Computed values

Calculations on ordered GeS0.25Se0.25Te0.5 (Cmmm, orthorhombic) with PET-OMAD-S (machine-learned potential) yield a volume per atom of 23.2 Å³ per atom. Calculations on Cu6CoPt (P4/mmm, tetragonal) (+1.6% isotropic strain within the (001) plane) with PBEsol yield a volume per atom of 11.8 Å³ per atom.